- monoclinic (P21/c) HfO2 with Nd on 6.25% of the cation sites and compensating vacancies on 1.56% of the O sites, stress-free, one quasi-random Hf30Nd2O63 cell: r2SCAN+rVV10 mean static k value at fixed strain 17.7, smallest principal component of the clamped static dielectric tensor 14.8, intermediate principal clamped static permittivity ε^S 18.5, largest principal static dielectric constant at fixed strain 19.9
- Fe-doped tetragonal (P42/nmc) ZrO2 with Fe on 12.5% of cation sites and compensating vacancies on 3.12% of O sites, zero external stress, random alloy modelled by one Zr28Fe4O62 SQS: HSE06 on r2SCAN+rVV10 geometries (remark: not checked against measurements; the tetragonal cell is distorted, and is tetragonal only on average) computed bandgap (counting any defect levels) 3.7 eV
- Si dangling bond backed by two O and one Si near the SiO2/Si(110) interface, 1.4 Å into the amorphous SiO2 from interface 1, total charge 0, reaction: Si• + HF → Si-F + H: r2SCAN+rVV10 (remark: one path at one site in one model; the released atom ends up bonded, not free; not checked against measurements) IS energy referenced to the separated reactants, neutral dangling bond and gas-phase HF -0.33 eV, final-state energy relative to the isolated neutral dangling bond and gas-phase HF -1.50 eV, reaction energy for infinitely separated reactants and products -0.77 eV
- hexagonal molybdenum ditelluride, Ru atom occupying a Mo lattice site, best-case growth conditions for incorporation, μ_Ru = -1.24 eV and μ_Mo = -0.92 eV with the elemental standard states as zero: r2SCAN+rVV10 with HSE06 band edges (remark: not checked against measurements) formation energy at the VBM for charge state +2 0.60 eV, formation energy at the VBM for charge state +1 0.85 eV, formation energy at the VBM for charge state 0 1.47 eV, formation energy with the Fermi level at midgap 1.45 eV
- O-covered Ir(111) (0.25 ML, fcc sites, 2×2), Cl atom (bonded to Ta, and to Ir of the surface; one of 2 alike) of intact adsorbed TaCl5, surface coverage 0.98 nm⁻²: r2SCAN+rVV10 (remark: at best metastable, as a reacted form is lower; a bond of the surface opens) chlorine–tantalum bond length 2.61 Å, adsorbate–substrate bond distance d(Cl–Ir) 2.37 Å, perpendicular height above the outermost heavy atom of the adsorbate-free substrate 1.2 Å
- monoclinic RhSi (rhodium silicide) (P21/c, no. 14), r2SCAN-optimized geometry with lattice parameters a < b < c: HSE06 + Boltzmann transport with a constant mean free path (remark: the same calculation in r2SCAN missed its lab check; its Fermi surface is small, so slight doping could change this greatly) apparent Hall density at T = 295 K based on the magnitude of the average R_H 0.268 ×10²² cm⁻³, Hall mobility per nanometre of carrier mean free path (T = 295 K) 1.44 cm² V⁻¹ s⁻¹
- alpha-alumina, vacancy-Ge pair (v_O–Ge_Al), defect charge of +1: r2SCAN mean QTAIM charge q(O) of 2 atoms 2.8 Å from the centre of the defect -1.69 e, net Bader charge of one oxygen atom located 2.9 Å from the centre of the defect -1.68 e, Bader charge of one O atom 3.1 Å from the defect center (lower value of the 2 types at that distance) -1.70 e, O QTAIM charge (single atom, 3.1 Å from the defect centre, higher-valued of 2 site types there) -1.63 e, net Bader charge of one oxygen atom located 3.2 Å from the centre of the defect -1.69 e, net Bader charge of one oxygen atom located 3.4 Å from the centre of the defect -1.68 e
- interstitial vanadium inside the layer in free-standing monolayer 2H-WS2: HSE06 (remark: the same atoms are lower as another defect; such sites, shapes and spins missed their lab check) total spin magnetization for charge state -1 0.0 Bohr magnetons, minimum V–W distance for defect charge -1 2.11 Å, Bader net charge on vanadium in charge state -1 1.16 e
- Al2O3-covered Ge(001), Al atom (bonded to 4 O at 1.70 to 1.87 Å; 1.9 Å into the amorphous Al2O3 from the interface) in a stack: HSE06 (remark: one small model of the interface) IAO atomic charge of aluminum in the electronic ground state 1.33 e
- H-occupied O vacancy in amorphous In-Ga oxide with In:Ga = 1:1, two H–In bonds (1.86 Å, 1.97 Å), first O neighbour of H at 2.64 Å, defect in the -1 charge state: r2SCAN (remark: a learned potential made the glass; this method's wavenumbers just missed their lab check) highest hydrogen mode frequency, harmonic 1332 cm-1, Bader charge on H -0.46 e
- Cl adsorbed on clean NiAl(110), coverage 1.1 nm⁻², reaction Cl(g) → Cl(surface), 0.92 nm² surface cell: RPBE//r2SCAN+rVV10 (remark: r2SCAN+rVV10 missed its lab check) coverage-averaged reaction energy, 0 → this coverage -2.70 eV
- gas-phase dissociative electron attachment e⁻ + V(NEtMe)4 → V(NEtMe)3 + NEtMe⁻: ωB97M-V//ωB97X-D3(BJ) (remark: not checked against measurements) E_th (thermochemical, 0 K) 2.20 eV
- an isolated pair of neutral Nb and Rh atoms, lowest electronic state found, head-on collision, by centre-of-mass energy: scalar-relativistic Hartree-Fock (remark: not checked against measurements) distance of closest approach at 3 eV 1.827 Å, distance of closest approach at 10 eV 1.573 Å, distance of closest approach at 30 eV 1.366 Å, distance of closest approach at 100 eV 1.124 Å, distance of closest approach at 300 eV 0.908 Å, distance of closest approach at 1000 eV 0.680 Å
- bare Cu(111) slab, pentanenitrile adsorbed, 0.88 nm² supercell: optB88-vdW//r2SCAN+rVV10 (remark: not checked against measurements) adsorption energy of the intact molecule, negative when bound -0.80 eV
- Mg-Si co-doped h-BN-like AlN (4.17% Mg, 4.17% Si of cation sites), constrained to be planar, zero external stress, random alloy modelled by one Al44Mg2Si2N48 SQS: r2SCAN+rVV10 ECN of Al 4.7, average length of bonds to Al 1.945 Å, ECN of Mg 4.9, average length of bonds to Mg 2.053 Å, ECN of Si 4.6, average length of bonds to Si 1.843 Å
- one Cs atom on free-standing pristine monolayer GaS: r2SCAN+rVV10 (remark: not checked against measurements) barrier to cross the sheet from its landing position 5.93 eV
- diamond-cubic germanium (Fd-3m, no. 227), substitutional Fe, spin magnetic moments of 5 and 4 μB in charge states -1 and -2, respectively: r2SCAN (remark: one charge would lose its carrier to a band) mass-weighted lattice relaxation ΔQ between the -1 and -2 charge states 1.08 amu^½ Å, ΔR_max between charge states -1 and -2 0.04 Å
- amorphous oxide with a metal composition of In:Ga:Zn = 2:1:3, In atom (bonded to 6 O at 2.10 to 2.61 Å), quenched, defect-free, sample ID 1: HSE06 on r2SCAN geometries (remark: such values missed their lab check, which had only other elements; a learned potential made the glass; the sign means little, as η is near 1) quadrupole coupling constant C_Q of ¹¹⁵In -155 MHz
- cubic Ag (silver) (Fm-3m, no. 225), substitutional Hf on the Ag site at the (111) intrinsic stacking fault: PBEsol on rescaled r2SCAN geometries (VASP) (remark: not checked against measurements) E_seg at the site nearest the fault plane, negative for binding 0.025 eV, minimum segregation energy among sites near the fault, negative if attractive 0.002 eV
- thermal-mode ALD of NbSi2, step 1 Nb(CH3O)5, step 2 SiH2I2, on the Si-terminated NbSi2(10-12) growth surface, doses: 10 Pa for 2 s then 100 Pa for 10 s, with 5 s purges: a mean-field microkinetic model on optB88-vdW//rev-vdW-DF2 (worse than guessing on published processes) (remark: this model missed its lab check; growth from the precursor alone may be false; the model has no sink for the precursor's carbon, so any that stays limits growth; some by-products' volatility is assumed; saturation is unsure, as dense layers rebuild the surface; no growth of NbSi2, with solid SiC favoured; that may be false, as this functional puts deposition too far uphill) net Nb growth per cycle at 100 °C 0.00 atoms/nm², net Si growth per cycle at 100 °C 0.00 atoms/nm²
- orthorhombic B2CoTa (Pnma, no. 62), r2SCAN-optimized geometry with lattice parameters b < a < c: HSE06 + Boltzmann transport with a constant relaxation time (remark: the same calculation in r2SCAN missed its lab check on Hall coefficients for a constant mean free path; a component's sign depends on the scattering that is assumed) ordinary Hall coefficient R_0 at 295 K in a weak field parallel to a (negative for electron-like carriers) 14.3 ×10⁻¹⁰ m³/C, ordinary R_H (B ∥ b, B → 0, 295 K) 10.5 ×10⁻¹⁰ m³/C, ordinary part of the weak-field Hall coefficient at 295 K for H//c (R_H < 0 if electron-like) 2.19 ×10⁻¹⁰ m³/C, ordinary R_H at 295 K (low-field limit, directional average, negative if electron-like) 9.00 ×10⁻¹⁰ m³/C
- the reaction CH3C(C)C* → CH3CC* + C* on Rh(111): harmonic transition-state theory on RPBE//rev-vdW-DF2 log10 k_fwd (s⁻¹) at 200 °C 2.4, log10 k_fwd (s⁻¹) at 300 °C 4.4, log10 k_fwd (s⁻¹) at 400 °C 5.8, log10 of the backward rate constant in site⁻¹ s⁻¹ at 300 °C and unit coverages 4.6
- gas-phase dissociative ionization e⁻ + TaCl5(SMe2) → TaCl5⁺ + Me2S + 2 e⁻: B2GP-PLYP-D3(BJ)//ωB97X-D3(BJ) (remark: not checked against measurements) E_th (thermochemical, 0 K) 11.33 eV
- Si(001)-(2×1) with SB steps having rebonded edges and H passivation away from the reaction site, reaction Ge2H6(g) → GeH3* + GeH3* (dissociative adsorption) at two neighbouring rebonded atoms at a step's foot (bare Si and bare Si), 4.73 nm² surface cell: HSE06-D3(BJ)//r2SCAN+rVV10 (remark: r2SCAN+rVV10 missed its lab check on barriers; other bonds change too; the product isn't quite the equation's) reverse reaction barrier 1.38 eV